DFT results

According to r2SCAN with semicore states, an O atom (bonded to 3 In and 1 Zn at 2.07 to 2.45 Å) in low-density non-crystalline InGaZnO$_{4}$ (mass density 4.75 g/cm³) (quenched structure 8, no defects) (remark: such values missed their lab check; a learned potential made the glass) has a ¹⁷O NMR quadrupolar coupling parameter C_Q of 2.62 MHz.
According to r2SCAN, an O atom (bonded to 4 In; 3.45 Å from the defect) at interstitial H (charge -1; as H on metal; nearest metals In at 1.9 Å, In at 2.2 Å, In at 2.5 Å, In at 3.4 Å and In at 3.6 Å) in amorphous 10:1:1 indium-gallium-zinc oxide (remark: such values missed their lab check; a learned potential made the glass; usually not the lowest form at this charge; includes a lasting rearrangement of the glass) has a ¹⁷O NMR quadrupolar coupling parameter C_Q of 1.06 MHz and an EFG tensor asymmetry of 0.39.
At the r2SCAN level, an O atom (bonded to 3 In and 1 Zn at 2.10 to 2.28 Å) (the lower in coupling of 2 such) in amorphous In-Zn oxide (In:Zn = 1:1) (defect-free, quenched sample 1) (remark: such values missed their lab check; a learned potential made the glass; the sign means little, as η is near 1) shows a ¹⁷O NMR quadrupolar coupling parameter C_Q of -2.20 MHz and an EFG tensor asymmetry of 0.91.
According to LAK on r2SCAN geometries, an O atom (bonded to 1 In, 1 Ga and 1 Zn; 2.92 Å from the defect) at an O vacancy (charge +2; the missing O was bonded to 2 In, 1 Ga and 1 Zn; nearest metals Ga at 2.0 Å, In at 2.1 Å, In at 2.5 Å, Zn at 2.6 Å and Zn at 3.2 Å) in amorphous In-Ga-Zn oxide (In:Ga:Zn = 4:2:3) (remark: such values missed their lab check; a learned potential made the glass) has a ¹⁷O NMR quadrupolar coupling parameter C_Q of 4.32 MHz.